When HCHO on the Al/Ir-terminated (110) surface of IrAl is calculated with RPBE//rev-vdW-DF2 (remark: the same calculation in rev-vdW-DF2 missed its lab check), the adsorbate binding energy (negative = attractive) is -0.58 eV and the E$_{form}$ (ref. CH$_4$(g), H$_2$O(g), H$_2$(g)) is 1.78 eV.
When NO on clean InP(110) (coverage 0.68 per nm², intact) is calculated with rev-vdW-DF2//r2SCAN+rVV10 (remark: the same calculation in r2SCAN+rVV10 missed its lab check; a bond of the surface opens), the electronic adsorption energy ΔE$_{ads}$, exothermic negative is -0.51 eV.
We ran r2SCAN+rVV10 on BF$_3$ adsorbed on the clean m-HfO$_2$($\bar{1}$11) surface (coverage 0.76 per nm², intact) (remark: not checked against measurements) and found that its electronic adsorption energy ΔE$_{ads}$, exothermic negative is -2.56 eV.
We ran rev-vdW-DF2//r2SCAN+rVV10 on Zr(NMe2)4 adsorbed on amorphous Si3N4 with 4.3 NH2 and 4.3 NH per nm² (coverage 0.86 per nm², intact) (remark: not checked against measurements; partly dissociated, with a bond stretched by over 18%; one small patch, and a learned potential made the glass; the surface is metastable, as it has a lower form; a bond of the surface opens) and found that its electronic adsorption energy ΔE$_{ads}$, exothermic negative is -1.56 eV.
When surface-bound CH$_3$CHCH$_2$ on silicon-terminated TaSi$_2$(10$\bar{1}$2) is calculated with RPBE//rev-vdW-DF2 (remark: the same calculation in rev-vdW-DF2 missed its lab check), the adsorbate binding energy (negative = attractive) is -0.15 eV and the E$_f$ (vs. CH$_4$(g), H$_2$(g)) is 2.88 eV.
We ran optB88-vdW//rev-vdW-DF2 on CH$_3$NH$_2$ on the N/Ti-terminated (100) surface of TiN (remark: the same calculation in rev-vdW-DF2 missed its lab check) and found that its adsorbate binding energy (negative = attractive) is -1.08 eV and its E$_{form}$ (ref. CH$_4$(g), NH$_3$(g), H$_2$(g)) is -0.05 eV.
When atomic H adsorbed on Ge(111), with one H on each top Ge atom (coverage 0.80 per nm²) is calculated with rev-vdW-DF2//r2SCAN+rVV10 (remark: not checked against measurements; at best metastable, as a reacted form is lower in r2SCAN+rVV10; a bond of the surface opens), the electronic adsorption energy ΔE$_{ads}$, exothermic negative is -0.98 eV and the energy of adsorption from half an isolated H$_2$ molecule is 1.45 eV.
When AlMe2(OiPr) adsorbed on bare AlN(10-10) (coverage 0.59 per nm², intact) is calculated with r2SCAN+rVV10 in VASP (remark: not checked against measurements; counts from the monomer, though the vapour can be largely dimers; at best metastable, as a reacted form is lower in r2SCAN+rVV10), the electronic adsorption energy ΔE$_{ads}$, exothermic negative is -4.15 eV.